DFT results

HSEsol predicts that Ag$_{8}$Mg$_{3}$Ga$_{4}$IrF$_{28}$ (Pm) has an average volume per atom of 13.0 Å3/atom.
r2SCAN+rVV10 gives InTaSe2 (P-6m2) an average volume per atom of 22.2 Å3/atom.
r2SCAN predicts that CoCu$_{3}$Al$_{6}$ (P3m1) has an average volume per atom of 14.2 Å3/atom.
r2SCAN+rVV10 predicts that BiIn$_{4}$Se$_{3}$ (I4/mmm) has an average volume per atom of 26.1 Å3/atom.